First-principles data

## the gas-phase ion-pair formation e⁻ + PF3 → PF2⁺ + F⁻ + e⁻
ωB97M-V//ωB97X-D3(BJ) results
remark: not checked against measurements
minimum energy thermochemically required for the reaction at 0 K: 11.05 eV